First-principles data

Q: What does PET-OMat-S+D3(BJ) (machine-learned potential) give for HfGeSiN4 (space group Cm)?
A: The ΔEf is -0.8 eV/atom.